r²SCAN+rVV10 gives Au2GaAlSe4 (I-4) a conduction-band effective mass of 0.06 m_e.
r²SCAN gives Ba3Zr2O7 (I4/mmm) a conduction-band effective mass of 0.57 m_e.